DFT results

Task: estimate the DFT-HSE06 result for Zr3RuCd2 [P4/mmm].
Answer: electronic DOS in a window of about ±0.2 eV centered on the Fermi energy 0.469 states/eV per atom

Q: What does DFT-r2SCAN give for HfZn₃ [No. 221]?
A: The electronic DOS in a window of about ±0.2 eV centered on the Fermi energy is 0.572 states/eV per atom, the average vF is 5.204 10⁵ m/s, the directionally averaged bare plasma frequency is 5.489 eV and the direction-averaged ρλ is 9.807 10⁻¹⁶ Ω m².

Task: estimate the r²SCAN+D3(BJ)-ATM+SOC result for W₄Mo₃ [No. 160].
Answer: electronic DOS in a window of about ±0.2 eV centered on the Fermi energy 0.451 states/eV per atom

Task: estimate the DFT-PBEsol result for ordered CdGe₀.₅Si₀.₅AsP [No. 5].
Answer: incompressibility 70 GPa